Relaxed structures from a DFT study of an N vacancy near the interface of Si3N4 on Si(111)

They can include metastable forms and reference structures, such as a clean host or a free molecule. Learned potentials proposed many of the starting structures, and made any amorphous part.

A periodic cell (H50N165Si344, charge -1), relaxed in HSE06:
559
Lattice="11.5491 13.3358 0 -11.5491 13.3358 0 -0.9832 0.6514 26.3475" pbc="T T T"
Si 1.616 3.396 0.492
Si -4.108 6.507 0.453
Si -0.4 6.677 0.47
Si 3.616 6.926 0.535
Si 1.61 16.738 0.504
Si -4.113 19.842 0.452
Si -0.404 20.024 0.463
Si 1.788 10.181 0.633
Si 3.612 20.262 0.565
Si 1.78 23.52 0.647
Si -5.865 10.209 0.714
Si 5.683 10.209 0.712
Si -0.32 13.657 0.726
Si 11.229 13.654 0.717
Si -6.264 16.936 0.698
Si 5.287 16.944 0.712
Si -8.06 13.529 0.765
Si 3.491 13.54 0.795
Si -2.224 10.239 0.921
Si -2.23 23.574 0.923
Si -2.199 3.383 0.996
Si -2.203 16.726 1
Si -4.059 13.52 1.144
Si 7.496 13.527 1.147
Si 1.654 5.691 1.181
Si -0.227 9 1.231
Si 1.645 19.031 1.191
Si -0.232 22.337 1.251
Si -4.07 8.854 1.383
Si 7.476 8.853 1.385
Si 3.686 9.098 1.44
Si -7.866 9.102 1.45
Si -9.972 12.398 1.484
Si -6.083 12.407 1.545
Si 1.578 12.395 1.486
Si 5.473 12.41 1.545
Si -6.104 19.101 1.513
Si 5.451 19.106 1.528
Si -2.216 5.663 1.595
Si -8.056 15.723 1.565
Si 3.49 15.737 1.584
Si -4.282 15.812 1.606
Si 7.267 15.817 1.613
Si -2.217 19.004 1.593
Si -0.216 2.413 1.711
Si -0.221 15.752 1.721
Si -2.11 12.426 1.794
Si 9.441 12.425 1.792
Si 1.678 5.687 3.661
Si -0.221 9.009 3.698
Si 1.673 19.024 3.672
Si -0.221 22.344 3.709
Si -4.097 8.976 3.785
Si 3.639 9.048 3.803
Si 7.454 8.977 3.786
Si 3.638 22.384 3.811
Si -2.195 5.707 3.93
Si -9.914 12.388 3.853
Si -6.062 12.406 3.884
Si 1.633 12.389 3.858
Si 5.492 12.408 3.885
Si -7.984 15.717 3.909
Si -4.156 15.749 3.944
Si 3.56 15.727 3.926
Si 7.39 15.751 3.949
Si -2.192 19.045 3.93
Si -6.033 19.08 3.878
Si 5.515 19.082 3.891
Si -0.238 2.375 4.02
Si -0.24 15.713 4.03
Si -2.117 12.386 4.075
Si 9.435 12.386 4.072
Si 1.696 7.902 4.527
Si 1.696 21.237 4.536
Si -0.225 4.624 4.645
Si 3.575 4.613 4.624
Si -2.143 7.946 4.612
Si -4.122 11.244 4.591
Si 7.432 11.244 4.592
Si -7.973 11.266 4.607
Si 3.578 11.267 4.603
Si 3.572 17.956 4.643
Si -2.144 21.282 4.617
Si -6.02 7.953 4.675
Si 5.53 7.951 4.667
Si -0.211 11.2 4.68
Si -9.871 14.582 4.733
Si -6.055 14.616 4.712
Si 1.675 14.585 4.749
Si 5.489 14.619 4.717
Si 9.338 14.633 4.744
Si -4.126 17.956 4.71
Si -0.227 17.96 4.658
Si 7.422 17.957 4.717
Si -0.209 24.538 4.679
Si -2.211 14.632 4.753
Si 1.697 7.899 6.921
Si 3.595 11.265 6.947
Si 1.695 21.234 6.931
Si -0.252 4.595 7.009
Si -6.033 7.946 7.027
Si -2.169 7.93 6.975
Si 5.521 7.944 7.019
Si -7.955 11.261 6.951
Si -4.136 11.268 6.965
Si -0.23 11.258 7.019
Si 7.42 11.269 6.965
Si -7.955 17.919 7.008
Si -0.252 17.933 7.024
Si 3.589 17.928 7.029
Si -2.166 21.266 6.981
Si -0.229 24.593 7.018
Si -9.866 14.586 7.075
Si -6.029 14.606 7.062
Si -2.205 14.604 7.102
Si 1.679 14.594 7.096
Si 5.509 14.611 7.068
Si 9.341 14.605 7.09
Si -4.102 17.938 7.054
Si 7.442 17.94 7.059
Si -0.232 6.814 7.745
Si 1.697 10.133 7.712
Si -2.197 10.165 7.699
Si -2.19 23.5 7.707
Si 1.694 23.467 7.718
Si 1.66 3.486 7.826
Si -4.11 6.831 7.787
Si 3.611 6.792 7.781
Si -6.047 10.175 7.797
Si 5.508 10.177 7.785
Si -11.806 13.498 7.836
Si -7.933 13.454 7.797
Si 3.608 13.454 7.813
Si 3.607 20.136 7.806
Si -4.106 20.164 7.786
Si -0.231 20.151 7.761
Si -2.185 3.484 7.858
Si -4.132 13.47 7.877
Si -0.257 13.495 7.853
Si 7.411 13.477 7.865
Si -6.012 16.831 7.857
Si -2.184 16.82 7.87
Si 1.658 16.833 7.859
Si 5.532 16.836 7.87
Si -2.203 10.163 10.017
Si 1.699 10.159 10.035
Si -2.192 23.498 10.028
Si 1.692 23.496 10.042
Si -4.135 6.81 10.134
Si -0.234 6.798 10.089
Si 3.631 6.754 10.143
Si 5.507 10.172 10.145
Si -7.913 13.44 10.131
Si -4.127 20.144 10.134
Si -0.23 20.136 10.109
Si -2.202 3.452 10.233
Si 1.648 3.478 10.194
Si -6.052 10.17 10.161
Si 3.621 13.437 10.151
Si -11.801 13.53 10.206
Si -0.251 13.522 10.227
Si -5.973 16.817 10.242
Si -2.197 16.788 10.25
Si 1.645 16.833 10.239
Si 3.625 20.104 10.175
Si -4.134 13.453 10.277
Si 7.401 13.466 10.26
Si 5.565 16.827 10.258
Si -0.254 9.066 10.679
Si -0.248 22.396 10.716
Si -4.101 9.046 10.831
Si 3.58 8.995 10.8
Si -7.932 15.671 10.828
Si 3.61 15.672 10.849
Si 3.562 22.343 10.841
Si -4.094 22.382 10.825
Si -2.193 5.714 10.85
Si -2.16 12.33 10.912
Si 9.377 12.349 10.879
Si -9.852 12.376 10.876
Si 1.689 12.361 10.915
Si -2.187 19.052 10.871
Si 1.684 5.708 10.956
Si 1.684 19.072 11.017
Si -0.274 2.418 11.112
Si -6.069 12.34 11.119
Si 5.477 12.34 11.115
Si -0.274 15.75 11.137
Si -5.994 19.033 11.089
Si 5.55 19.044 11.113
Si -4.095 15.657 11.172
Si 7.448 15.666 11.168
Si -0.273 9.044 12.958
Si -0.278 22.402 13.005
Si 3.505 8.992 13.103
Si -4.147 9.054 13.149
Si -7.93 15.655 13.127
Si 3.599 15.664 13.149
Si -4.14 22.396 13.142
Si -2.195 5.764 13.165
Si -2.129 12.275 13.245
Si 9.378 12.328 13.201
Si -9.877 12.434 13.213
Si -2.189 19.114 13.192
Si 3.475 22.365 13.156
Si 1.773 5.717 13.322
Si 1.669 12.399 13.265
Si 1.772 19.126 13.407
Si -5.944 19.033 13.53
Si -0.296 2.543 13.55
Si -6.14 12.293 13.557
Si 5.401 12.292 13.553
Si 7.465 15.624 13.649
Si -0.294 15.868 13.578
Si 5.594 19.057 13.56
Si -4.064 15.6 13.653
Si -2.173 8.004 13.833
Si 1.548 7.964 13.922
Si -2.179 21.358 13.873
Si -0.201 24.579 13.89
Si 5.462 8.049 13.977
Si -6.113 8.082 14.008
Si -4.091 11.215 14.024
Si -0.165 11.161 13.989
Si 7.454 11.226 14.009
Si -9.873 14.684 14.027
Si 1.672 14.664 14.063
Si -7.895 17.784 14.068
Si 3.644 17.801 14.094
Si 1.527 21.388 14.08
Si -0.258 4.994 14.181
Si 3.41 11.049 14.154
Si -8.159 11.105 14.176
Si -0.252 18.347 14.216
Si -3.911 4.641 14.339
Si -2.001 14.34 14.316
Si 9.528 14.384 14.29
Si -6.219 14.523 14.347
Si -3.907 17.959 14.333
Si 5.318 14.53 14.353
N -1.846 8.176 15.54
H -3.928 11.011 15.494
H 7.64 11.035 15.479
N 1.085 8.269 15.607
N 5.447 8.627 15.608
N -6.154 8.722 15.617
N -1.878 21.54 15.592
N 0.138 24.555 15.629
N 0.187 11.083 15.738
N -9.578 14.775 15.732
N -8.011 17.208 15.681
N 3.53 17.212 15.699
N -0.544 5.835 15.771
N 3.061 10.322 15.76
N -8.554 10.444 15.814
N 1.958 14.772 15.768
H -4.465 15.496 15.804
H 7.095 15.485 15.822
N -0.551 19.199 15.819
N 1.028 21.764 15.796
H -2.146 9.066 15.921
N -1.695 13.509 15.869
N 9.83 13.576 15.854
N -3.456 4.807 16.029
N -3.468 18.141 16.027
H -2.191 22.433 15.957
N -6.761 14.558 16.071
N 4.784 14.575 16.077
Si -0.379 7.585 16.239
H 6.192 8.251 16.187
H -5.376 8.42 16.198
Si 1.423 9.847 16.337
Si -8.194 15.573 16.306
Si 3.343 15.577 16.327
Si -0.429 20.945 16.314
Si 1.323 23.441 16.323
H -10.015 14.121 16.383
H 1.519 14.127 16.433
Si -1.833 5.049 16.647
Si 4.362 9.503 16.603
Si -7.24 9.579 16.635
Si -1.846 18.344 16.639
H -0.29 3.243 16.698
Si -0.581 12.311 16.693
H -0.311 16.522 16.685
Si -0.597 25.73 16.662
N -4.407 15.601 16.813
N 7.154 15.591 16.832
N -1.289 16.723 16.849
N -1.269 3.427 16.87
Si -2.767 13.319 17.226
Si 8.753 13.373 17.203
N -4.5 13.018 17.28
N 7.033 13.021 17.288
Si -4.457 17.288 17.263
Si 7.11 17.293 17.259
Si -7.529 17.734 17.273
Si 4.03 17.734 17.285
Si -5.596 14.488 17.385
Si 5.936 14.494 17.393
H 3.297 7.564 17.522
H 3.199 12.078 17.521
N -5.927 17.972 17.502
N 5.634 17.957 17.507
H 3.264 20.957 17.531
H -3.356 21.256 17.548
H -3.226 8.096 17.563
H -8.044 12.434 17.579
H 1.987 5.448 17.666
N -6.338 10.589 17.681
N 5.217 10.555 17.652
N -1.877 11.889 17.725
N -10.914 13.057 17.728
H 2.003 18.776 17.681
N -1.893 25.256 17.672
N 3.731 8.447 17.781
N 0.619 13.036 17.751
N 3.69 21.839 17.801
N -0.567 8.297 17.933
N -8.287 16.213 17.883
N 3.263 16.222 17.903
N 2.926 5.527 18.034
Si 6.576 11.517 18.047
N 2.944 18.876 18.042
N -0.705 21.498 18.045
N 0.986 23.742 18.021
N -1.918 5.95 18.119
Si -4.94 11.518 18.06
N -1.989 19.161 18.149
H 0.147 13.798 18.24
H -11.262 13.887 18.202
Si -1.9 2.737 18.289
Si -1.925 16.051 18.283
Si -2.13 7.606 18.392
N -2.178 14.378 18.44
N 9.379 14.396 18.43
Si -2.27 20.787 18.399
N 7.825 10.386 18.545
N 2.995 11.842 18.486
N -8.344 12.163 18.508
N -3.349 3.676 18.631
Si 0.547 9.581 18.6
N -3.72 10.401 18.561
N -3.386 16.963 18.642
Si -10.005 11.943 18.71
H -1.631 5.445 18.949
Si 1.315 11.877 18.877
H -1.533 18.705 18.931
N -6.422 14.781 19.019
N 5.113 14.774 19.027
Si 0.08 22.686 19.04
Si 4.386 11.085 19.135
H 0.162 16.815 19.139
Si -2.325 24.567 19.142
H 0.127 3.555 19.166
Si -7.106 11.168 19.178
Si -2.302 11.199 19.223
Si 4.475 8.349 19.307
Si -7.079 8.395 19.313
N -0.592 2.897 19.435
N -5.388 8.139 19.4
N 5.774 12.077 19.449
Si -7.784 15.9 19.448
N -0.619 16.244 19.425
N -5.386 21.435 19.368
N -5.689 12.092 19.483
H 7.324 14.46 19.541
Si 3.763 15.915 19.469
H -4.233 14.464 19.554
Si 3.067 5.584 19.744
Si -4.157 9.278 19.71
Si -4.201 22.598 19.685
Si 3.086 18.932 19.752
Si 8.674 14.024 19.936
H -9.923 15.122 19.921
N -3.029 7.804 20.001
Si -2.882 14.02 19.955
H 1.724 14.905 19.983
N -3.053 21.127 20.004
N -1.217 23.508 20.005
N 1.36 9.144 20.142
N -1.349 10.134 20.111
Si -3.757 4.194 20.176
N 3.721 7.112 20.153
Si -5.978 13.6 20.18
Si 5.533 13.58 20.181
Si -3.764 17.519 20.179
N 3.715 20.479 20.152
N -4.929 5.436 20.306
N -7.427 9.825 20.269
N 4.186 9.774 20.274
N 8.561 12.346 20.308
N -7.492 17.506 20.272
N 4.068 17.517 20.282
N -4.942 18.761 20.292
N -10.049 11.971 20.445
N -2.994 12.367 20.356
N 1.175 22.346 20.356
N 1.505 6.154 20.504
Si -4.666 7.035 20.477
N -9.106 15.323 20.492
N 2.462 15.339 20.529
N 1.534 19.46 20.539
Si -4.691 20.353 20.48
N 1.419 12.124 20.581
Si 2.198 7.745 20.752
H -2.43 7.935 20.819
Si 2.209 21.042 20.828
H -2.444 21.232 20.819
N -2.263 4.534 20.934
N -2.272 17.878 20.934
Si -1.174 3.169 21.004
Si -1.182 16.512 20.994
N 7.194 9.947 21.218
N -4.346 9.953 21.25
N -2.389 15.181 21.156
N 9.17 15.164 21.151
N -4.783 16.594 21.239
N 6.768 16.58 21.219
Si -6.049 17.765 21.22
Si 5.514 17.771 21.226
Si 1.326 10.524 21.326
N -7.186 12.968 21.276
N 4.346 13.005 21.303
Si 1.356 23.829 21.372
Si -8.787 12.519 21.619
N -5.008 14.029 21.58
N 6.574 13.982 21.556
Si 7.721 11.565 21.714
Si 2.747 12.54 21.678
N 0.33 3.94 21.771
Si -1.381 10.097 21.794
Si -3.784 11.554 21.754
N 0.313 17.273 21.784
Si -1.349 23.456 21.783
Si 0.655 5.604 21.875
Si 0.655 18.928 21.896
Si 3.748 9.647 22.012
Si -7.779 9.661 22.035
Si -3.946 15.317 21.977
Si 7.607 15.303 21.959
N -5.006 20.698 22.148
N -4.991 7.368 22.155
Si -9.464 15.307 22.203
Si 2.103 15.31 22.241
N 2.661 8.284 22.335
N -8.816 10.943 22.338
N 2.732 10.939 22.301
N 2.718 21.611 22.38
Si -2.111 5.049 22.523
N -0.843 6.223 22.524
N 0.148 10.339 22.5
Si -2.117 18.385 22.524
N -0.848 19.566 22.517
Si -4.962 22.322 22.541
N 0.137 23.788 22.516
Si -4.936 8.99 22.565
Si -6.066 13.151 22.577
Si 5.485 13.165 22.584
N -2.443 24.522 22.598
N -2.426 11.187 22.68
N -1.977 8.695 22.818
N -9.129 13.688 22.771
N 2.442 13.703 22.838
N -1.948 22.054 22.759
N -6.359 18.334 22.873
N 5.205 18.338 22.876
N -5.023 11.911 23.019
N 6.506 11.895 23.003
H 2.604 5.492 23.063
N 5.054 9.541 23.064
N -6.473 9.559 23.072
H 2.582 18.821 23.123
N -10.934 15.291 23.183
N 0.623 15.294 23.203
N -8.207 16.037 23.248
N -3.483 5.504 23.33
N 1.683 5.88 23.257
N 3.355 16.057 23.275
N -3.489 18.851 23.326
N 1.666 19.232 23.287
N -1.585 3.625 23.4
Si -5.072 6.127 23.389
N -1.596 16.97 23.415
Si -5.085 19.455 23.389
Si 0.117 3.561 23.48
Si 0.101 16.89 23.491
Si -1.085 7.478 23.669
Si 1.955 7.541 23.747
N -3.735 15.256 23.675
N 7.819 15.253 23.657
Si -1.076 20.828 23.65
Si -2.651 9.932 23.837
Si 1.961 20.891 23.772
Si -2.661 23.276 23.786
N -6.591 13.916 24.025
N 4.986 13.937 24.036
Si -8.251 14.424 24.027
Si -7.148 17.195 24.001
Si 4.42 17.214 24.015
N -4.278 9.55 24.116
Si -5.612 10.671 24.076
Si 5.919 10.656 24.061
Si 3.323 14.452 24.07
N 0.414 21.558 24.134
N -4.279 22.884 24.073
N 0.415 8.182 24.167
Si 0.188 9.918 24.168
Si 0.174 23.292 24.171
Si -2.412 2.677 24.577
Si -5.19 14.87 24.562
Si 6.379 14.89 24.569
Si -2.42 16.019 24.589
H 3.898 7.977 24.929
N -1.362 10.167 24.944
H 2.042 11.155 24.947
Si -10.954 15.073 24.889
Si 0.603 15.084 24.91
N -5.942 16.33 24.882
N 5.626 16.348 24.894
N -1.393 23.516 24.905
Si -3.189 5.694 25.009
H -9.536 11.197 24.955
Si -3.191 19.044 25.005
H 3.881 21.342 24.96
N 2.961 7.649 25.14
N -1.866 20.218 25.132
N 0.637 3.509 25.161
N -4.805 6.451 25.159
N -1.863 6.853 25.15
N 1.14 10.815 25.25
H -6.628 12.262 25.221
H 4.952 12.262 25.224
N 0.632 16.856 25.171
H -5.253 17.003 25.21
H 6.311 17.021 25.231
N -4.811 19.794 25.155
N 2.953 20.99 25.17
N -1.184 1.481 25.342
H -1.379 11.117 25.296
H -8.177 18.905 25.316
H 3.392 18.924 25.332
N 1.122 24.17 25.263
H -1.428 24.442 25.311
N -6.504 11.263 25.384
N 5.05 11.258 25.377
N -9.389 14.345 25.38
N 2.175 14.375 25.414
N -1.184 14.828 25.355
N -7.67 18.031 25.391
N 3.892 18.047 25.404
N -3.002 4.029 25.598
H -3.89 13.321 25.599
H 7.678 13.342 25.605
N -3.006 17.382 25.603
H -3.402 11.284 25.835
H 8.138 11.276 25.835
N -4.476 14.102 25.863
N 7.101 14.13 25.87
